When GdLa₃O [Pm3̄m, No. 221] is calculated with r2SCAN meta-GGA, the free path beyond which half of the heat is carried at 300 K by the Boltzmann equation in r2SCAN is 28.9 nm and the share of the heat-carrying phonons' scattering that is by four-phonon collisions at 300 K by the Boltzmann equation in r2SCAN is 18.0 %.
We ran r2SCAN+rVV10 on Ga2BiAs [I-42d] and found that its free path beyond which half of the heat is carried at 300 K by the Boltzmann equation in r2SCAN is 310.2 nm and its share of the heat-carrying phonons' scattering that is by four-phonon collisions at 300 K by the Boltzmann equation in r2SCAN is 9.9 %.
When BiGdTe₃ [R3m, No. 160] is calculated with r2SCAN+rVV10, the free path beyond which half of the heat is carried at 300 K by the Boltzmann equation in r2SCAN is 37.8 nm and the share of the heat-carrying phonons' scattering that is by four-phonon collisions at 300 K by the Boltzmann equation in r2SCAN is 6.5 %.
We ran r2SCAN meta-GGA on Hf(SO4)2 [Pnma] and found that its free path beyond which half of the heat is carried at 300 K by the Boltzmann equation in r2SCAN is 6.5 nm and its share of the heat-carrying phonons' scattering that is by four-phonon collisions at 300 K by the Boltzmann equation in r2SCAN is 28.8 %.
We ran r2SCAN meta-GGA on Y2CuTe [Cmcm] and found that its free path beyond which half of the heat is carried at 300 K by the Boltzmann equation in r2SCAN is 10.2 nm and its share of the heat-carrying phonons' scattering that is by four-phonon collisions at 300 K by the Boltzmann equation in r2SCAN is 10.2 %.
We ran r2SCAN+rVV10 on Bi₃YTe₆ [R3m, No. 160] and found that its free path beyond which half of the heat is carried at 300 K by the Boltzmann equation in r2SCAN is 23.6 nm, its mean lattice thermal conductivity with one isotope of each element at 300 K by the Boltzmann equation in r2SCAN is 1.46 W/(m K) and its share of the heat-carrying phonons' scattering that is by four-phonon collisions at 300 K by the Boltzmann equation in r2SCAN is 7.7 %.
When Hg₂CuBSe₄ [I4̄, No. 82] is calculated with r2SCAN meta-GGA, the free path beyond which half of the heat is carried at 300 K by the Boltzmann equation in r2SCAN is 19.3 nm and the share of the heat-carrying phonons' scattering that is by four-phonon collisions at 300 K by the Boltzmann equation in r2SCAN is 28.0 %.
We ran r2SCAN meta-GGA on InSm₂Te [Cmcm, No. 63] and found that its free path beyond which half of the heat is carried at 300 K by the Boltzmann equation in r2SCAN is 29.7 nm and its share of the heat-carrying phonons' scattering that is by four-phonon collisions at 300 K by the Boltzmann equation in r2SCAN is 10.9 %.
We ran r2SCAN+rVV10 on Mg2In2Se4S [P-3m1] and found that its free path beyond which half of the heat is carried at 300 K by the Boltzmann equation in r2SCAN is 25.9 nm, its mean lattice thermal conductivity with one isotope of each element at 300 K by the Boltzmann equation in r2SCAN is 2.76 W/(m K), its share of the heat-carrying phonons' scattering that is by four-phonon collisions at 300 K by the Boltzmann equation in r2SCAN is 18.1 % and its lattice thermal conductivity in r2SCAN with dispersion forces at 300 K in the best direction is 3.7 W/(m K).